Compound & Case & Method & net Bader charge of the ruthenium atom in the ground state [e] & Bader charge on Ru in the core-hole state, including the charge of the hole [e] \\
\hline
bare Ru(0001) & surface Ru atom (bonded to 9 Ru, and to N of the adsorbate; 0.1 Å above the adsorbate-free surface's top heavy atom; one of 2 alike) beside intact adsorbed Hf(NMe2)4, coverage 0.99 per nm² & r2SCAN on r2SCAN+rVV10 geometries & -0.02 & -0.27 \\
bare RuAl(110) surface & surface Ru atom (bonded to 6 Al and 4 Ru, and to 2 C of the adsorbate; 0.2 Å above the adsorbate-free surface's top heavy atom; one of 2 alike) beside intact adsorbed pyridine, θ = 1.00 nm⁻² & r2SCAN on r2SCAN+rVV10 geometries & -1.32 & -1.25 \\